Computed values

[r2SCAN] underdense amorphous InGaZnO4 of density 4.75 g/cm³, O atom (bonded to 2 Ga and 1 Zn; 3.04 Å from the defect) at an O vacancy (charge 0; the missing O was bonded to 2 In and 1 Ga; nearest metals In at 1.5 Å, Ga at 1.9 Å, Zn at 3.0 Å, In at 3.1 Å and Ga at 3.4 Å) (remark: not checked against measurements; a learned potential made the glass; includes a lasting rearrangement of the glass; with the core hole its sign may differ): O 1s binding energy shift without final-state effects, relative to the O average in the defect-free film = -0.11 eV, O 1s binding energy shift in the initial-state approximation, relative to the same atom without the defect = -0.25 eV
[r2SCAN] tantalum metal [P42/mnm, #136], interstitial silicon diffusion: silicon Bader net charge in the minimum-energy state = -1.39 e, Si magnetic moment in the lowest-energy configuration = 0.0 Bohr magnetons, relaxation volume in the lowest-energy state = 15.2 Å^3, shortest Si–Ta interatomic distance in the most stable configuration = 2.49 Å
[transition-state theory on r2SCAN+rVV10] hydroxylated m-ZrO2(-111) slab carrying 4.5 bridging OH per nm², reaction C6H11O* + H2O → C6H12O + OH* at a full inhibitor layer of 3-hexyne (bound by hexyne + H* → C6H11*; 3.0 per nm²), at a gas pressure of 10 Pa, in a 1.33 nm² simulation cell (remark: this method missed its lab check on layers' densities and losses; the top comes before the co-reactant splits): Arrhenius activation energy of the reaction from the adsorbed state at 250 °C = 1.53 eV, log10 of the prefactor of the reaction from the adsorbed state in s⁻¹ at 250 °C = 12.9, log k (base 10, k in s⁻¹) for the surface reaction from the adsorbed state at 250 °C = -1.8, log10(k_rev/s⁻¹) at 250 °C = 6.4, log10 of the reaction probability at 250 °C = -7.6
[r2SCAN] lanthanum disilicide [I41/amd, #141], antisite–interstitial pair (La_Si + Si_i), lowest-energy configuration found: relaxation volume V_rel calculated with a supercell of 96 lattice sites = 47.6 Å^3, Q_Bader(La), antisite = 0.89 e, Q_Bader(Si_i) = -0.64 e